RPBE//rev-vdW-DF2 gives the reaction WOCl4* → WCl4* + O* on Si-terminated tetragonal WSi2(112) precovered with 6.4 Cl per nm² (1.24 nm² cell) (remark: the layer has a lower arrangement that the search missed; the saddle has no imaginary mode on a rigid slab; the surface itself rearranges; the layer rearranges into a higher form than its reference, and a lower one may exist; may include a further rebuilding of the surface; DFT didn't follow the whole path; the saddle is mainly another motion than the bond's breaking) a transition-state energy relative to the gas-phase reactant of 3.45 eV. transition-state theory on r²SCAN+rVV10 predicts that the reaction Si-O + NH3 → Si-NH2 + H-O of one molecule with one Si-O bond in glassy ZrSiO₄ (one bond chosen as representative, 1.64 Å long, coordination 4 O at the attacked Si and 2 Si at the leaving O, angle at that O 120°) (remark: not checked against measurements; a learned potential made the glass; other bonds change too; the search is unsure in glasses with a metal; the highest of 2 saddles; includes the molecule's move from another atom, where it may react more easily; no tunnelling or back reaction) has a log₁₀ k (k in s⁻¹, from the reactant complex, 400 °C) of -5.8 and a log₁₀ k (k in s⁻¹, from the reactant complex, 900 °C) of 2.2. DFT (LDA) gives zinc blende GaN with Li on 16.7% of the cation sites and Ta on 16.7% of the cation sites (stress-free, one quasi-random Ga32Li8Ta8N48 cell) (remark: the same calculation in HSE06 missed its lab check) a calculated Eg (counting any defect levels) of 0.92 eV. r²SCAN on HSE06 geometries predicts that the B(Si)-Ti(Si) complex in β-Si₃N₄ (charge 0, spin 1/2, about Cs symmetry, nucleus: N with 1 B at 1.57 Å and 2 Si at 1.73 Å, 2.55 Å from the atom with the most spin, mean of 2 alike) (remark: in a test radical the isotropic part was over 25% off the all-electron value) has an a_iso(¹⁴N) of 4.72 MHz and a dipolar hyperfine coupling T of ¹⁴N (A∥ = A_iso + 2T) of 2.46 MHz.